| Crystal | Symmetry | System | Method | Remark | Result |
|---|---|---|---|---|---|
| SrPbSnTiO6 | I-4, tetragonal | - | GGA-PBE | - | orientationally averaged effective hole mass (harmonic average) 1.309 m_0 |
| MgCd2ZnSe4 | P3m1 | - | PBE0 | - | calculated bandgap 2.66 eV |
| L12 Cu3Pd | Pm-3m, cubic | - | GGA-PBE | doubtful | average vF 6.286 10⁵ m/s |
| ordered Mg0.5Zn0.5O | P3m1, trigonal | P3m1 chemical order, 33% hetero-pairs | GGA-PBEsol | - | lattice parameter a 3.265 Å; c-axis lattice parameter 15.42 Å; density ρ 4.259 g/cm^3; average nearest-neighbor distance ⟨dNN⟩ 1.973 Å |